Calculations on CaPS<sub>3</sub> in C2/m, No. 12 with LDA yield a formation energy of -1.13 eV/atom.
With r2SCAN, we obtain for the Sc<sub>2</sub>Cu<sub>2</sub>Zn (100) surface in P4/mbm, No. 127 (10.5-Å-thick slab) a mean distance to the nearest neighbour of 2.579 Å, a distance between the film's outermost nuclei of 9.101 Å and a shortest distance between two atoms of 2.486 Å.
Calculations on the ordered AgCl<sub>0.5</sub>Br<sub>0.5</sub> (010) surface in Fmm2, No. 42 (17.7-Å-thick slab) with HSEsol yield a calculated band gap of 2.87 eV.
With HSE06, we obtain for the pseudobrookite-type Sc<sub>2</sub>TiO<sub>5</sub> (001) surface (5.0-Å-thick slab) a calculated band gap of 4.56 eV.
With r2SCAN, we obtain for Zn on the In site (Zn<sub>In</sub>) (11-fold site) in Pt<sub>2</sub>In<sub>3</sub> in P-3m1, No. 164 (1/18 substitution) a substitution energy of 0.27 eV.
Calculations on the Y<sub>2</sub>Pt<sub>2</sub>In<sub>3</sub> (001) surface in C2/m, No. 12 (13.6-Å-thick slab) with HSE06 (remark: doubtful: it includes the strain energy of another functional's geometry) yield a surface energy of 1.09 J/m2.
Calculations on the (100) surface of Cd4ZnS5 in Imm2 (4.0 Å film) with SG4 yield an ionization energy of 5.91 eV.
Calculations on a 2D form of SnAsSe<sub>3</sub> in R3m, No. 160 (N = 2 layers) with r2SCAN yield a calculated band gap of 0.00 eV.
Calculations on the SrZn<sub>2</sub> (10-10) surface in P6<sub>3</sub>/mmc, No. 194 (5.0-Å-thick slab) with HSE06 yield a work function of 2.45 eV.
Calculations on the RbGeVCl<sub>6</sub> (11-20) surface in P312, No. 149 (13.0-Å-thick slab) with LDA yield an electron affinity of 4.91 eV.
With r2SCAN, we obtain for a neutral Li antisite on the Zn site (Li<sub>Zn</sub>) in LiZn<sub>2</sub>GaO<sub>4</sub> in I-42m, No. 121 (32-atom simulation cell, with respect to the elemental phases) a formation energy of 1.21 eV.
Calculations on IrPTe in Pbca, No. 61 with PBEsol yield a calculated band gap of 0.82 eV.
Calculations on Zr<sub>2</sub>TiNbN<sub>4</sub> in P4mm, No. 99 with rev-vdW-DF2 (remark: doubtful: it includes the strain energy of another functional's geometry) yield a formation energy of -1.79 eV/atom.
With EAM (force field), we obtain for the Pd<sub>4</sub>Au<sub>4</sub>Ag (100) surface in I4/mmm, No. 139 (4.2-Å-thick slab) a surface energy of 1.52 J/m2.
With PBEsol, we obtain for a neutral Gd antisite on the Cu site (Gd<sub>Cu</sub>) in GdCu<sub>2</sub>O<sub>4</sub> in I4<sub>1</sub>/a, No. 88 (28-site supercell) a mean outward shift of the defect site's first shell of neighbours of 0.233 Å and a largest shift of a host atom of 0.292 Å.
With r²SCAN+rVV10, we obtain for W on the Ge site (W<sub>Ge</sub>) in hexagonal Mn<sub>3</sub>Ge in P6<sub>3</sub>/mmc, No. 194 (1/6 substitution) a density of states within about 0.4 eV of the Fermi level of 0.710 states/eV per atom, a spin polarisation near the Fermi level of -28.94 %, a net spin moment of the cell of 60.88 μB and a largest spin moment on one atom of 3.604 μB.
With LDA, we obtain for ZrNiIr in Imma (remark: doubtful: it includes the strain energy of another functional's geometry) an energy of mixing from ZrNi2 and ZrIr2 in the Fd-3m structure of -91.19 meV/atom.
Calculations on PtSTe in Cm, No. 8 with LDA yield a volume of 22.2 Å³/atom.
With HSE06, we obtain for MgCd<sub>2</sub>Se<sub>3</sub> in Imm2, No. 44 a lattice constant a of 4.305 Å, a lattice constant b of 12.89 Å, a lattice constant c of 6.067 Å, a density of 4.794 g/cm³, a mean distance to the nearest neighbour of 2.602 Å and a shortest distance between two atoms of 2.572 Å.
Calculations on a neutral native La interstitial (La<sub>i</sub>) in La<sub>2</sub>Au<sub>4</sub>InGa<sub>3</sub> in P-4m2, No. 115 (30-atom simulation cell, with respect to the elemental phases) with mBEEF (remark: doubtful: it includes the strain energy of another functional's geometry) yield a formation energy of 1.81 eV.
With LDA, we obtain for Ir<sub>2</sub>Cu<sub>2</sub>SO<sub>5</sub> in Cm, No. 8 a density of states within about 0.4 eV of the Fermi level of 0.576 states/eV per atom.
With mBEEF, we obtain for a (100) film of Nb8V2Mo (about 8 Å thick (on the ordered crystal's own axes), with Ta for the outermost V) a work function of 3.81 eV.
Calculations on TaMnPt<sub>2</sub> in I4/mmm, No. 139 with PBEsol+DMFT yield a largest lasting moment of a d shell in the paramagnet of 2.870 μB and a largest instantaneous moment of a d shell of 3.189 μB.
With MACE-MPA-0 (machine-learned potential), we obtain for Ga on the Zn site (Ga<sub>Zn</sub>) in Ti<sub>3</sub>Zn<sub>2</sub>O in P4<sub>1</sub>32, No. 213 (1/8 substitution) a substitution energy of -0.63 eV.